First-principles data

Interstitial As in GaAl3P4 (P-43m) (an ordered alloy, in the growth that favours it most, with chemical potentials relative to the elements of 0 eV for As) was studied in r2SCAN with HSE06 band edges (remark: a lower state may be missing; not checked against measurements), where its formation energy at the VBM for charge state +2 equals 2.48 eV, its formation energy at the VBM for charge state +1 equals 2.58 eV, its formation energy at the VBM for charge state 0 equals 4.16 eV, its formation energy at the VBM for charge state -1 equals 5.65 eV and its energy of defect formation with the Fermi level at the gap centre equals 3.73 eV.
Er on Cd's site in wurtzite CdS (P63mc) (in the growth that favours it most, with chemical potentials relative to the elements of -3.6 eV for Er and 0 eV for Cd) was studied in r2SCAN+rVV10 with HSE06 band edges (remark: the guest's 4f shell is frozen; not checked against measurements), where its formation energy at the VBM for charge state +1 equals -0.85 eV and its energy of defect formation with the Fermi level at the gap centre equals 0.26 eV.
Within r2SCAN with HSE06 band edges, Ni(i) in luzonite Ga0.75Al0.25As (alloy with ordered site occupancies, growth conditions best suited to forming the defect, μ_Ni − μ_Ni(elemental) = -0.35 eV) (remark: a lower state may be missing; the defect may not keep this charge in a larger cell; not checked against measurements) is found to have a formation energy at the VBM for charge state -1 of 4.20 eV.